Calculated properties

GaAl5As6 (P-4m2); PET-OMAD-S+D3(BJ) (machine-learned potential); average lattice thermal conductivity at 300 K 34.80 W m⁻¹ K⁻¹; lattice contribution to the thermal conductivity normal to the c axis at 300 K 37.48 W m⁻¹ K⁻¹; lattice thermal conductivity parallel to c (300 K) 29.43 W m⁻¹ K⁻¹; average lattice thermal conductivity of the isotopically pure crystal at 300 K 34.98 W m⁻¹ K⁻¹
ZrTiSe4 (P2/m), under uniaxial strain of -3% in the [010] direction, other dimensions fixed; rVV10 (remark: without LO-TO splitting); top zone-centre optical mode 275 cm^-1